First-principles data

When the reaction Si-H* + Ru(tmm)(CO)3 → Si-Ru(CO)3(tmm·H)* (Ru(tmm)(CO)3 = tricarbonyl(trimethylenemethane)ruthenium) at a full inhibitor layer of butylphosphonic acid (bound by BuPO3H2 + H* → PC4H10O3* + H2; 5.1 per nm²) on H-passivated Si(100)-2×1 with each dimer atom bonded to one H (supercell area of 1.18 nm²) is calculated with rev-vdW-DF2//r2SCAN+rVV10 (remark: not checked against measurements; a surface atom is drawn up, over an unknown barrier; from a constrained structure, not a true saddle; its electronic state is in doubt; other bonds change too), the ETS relative to the separated reactants is 5.41 eV, the Ea from the adsorbed state is 5.80 eV and the TS energy on the inhibited surface relative to that on the uninhibited surface, each at its best site is 4.23 eV. When the reaction PH3(g) → PH2* + H* (dissociative adsorption; PH2 goes to the Si atom and H to the As atom) at the two atoms of one dimer (bare Si and bare As) on clean (001) surface of silicon with 2×1 periodicity (surface supercell of 2.36 nm²) is calculated with RPBE//r2SCAN+rVV10 (remark: not checked against measurements), the reaction energy relative to the separated reactants is -0.60 eV.